{"formula": "Mg2SeTe", "sg": "I-42d", "case": "-2.4% biaxial strain in the (001) plane", "xc": "vdW-DF-cx", "energy difference ΔE with respect to the unstrained lattice [meV per atom]": 4.725, "⟨σ_∥⟩ (tension positive) [GPa]": -0.998}
{"formula": "tetragonal intermetallic Fe5Ni", "sg": "#123", "case": "+1.5% uniaxial strain along [001]", "xc": "DFT (r2SCAN)", "remark": "not the ground state", "DOS within ~0.2 eV of E_F [states/eV per atom]": 0.658, "DOS spin polarization near E_F [%]": -59.57, "largest on-site spin moment [μ_B]": 2.889, "energy difference ΔE with respect to the unstrained lattice [meV per atom]": 1.374, "applied uniaxial stress (σ > 0 for tension) [GPa]": 2.875}